Computed values

Task: estimate the DFT-HSE06 result for rhombohedral K2Ba4Fe4Sn3O17 (R32).
Answer: enthalpy of formation -2.04 eV per atom

Q: What does DFT-r2SCAN give for NiPd3S (R-3c)?
A: The density is 9.93 g cm⁻³, the signed distance to the hull of all other phases (positive above) is 47 meV per atom, the cohesive energy Ec is 4.16 eV per atom and the total DOS at the Fermi energy is 0.77 per eV per atom.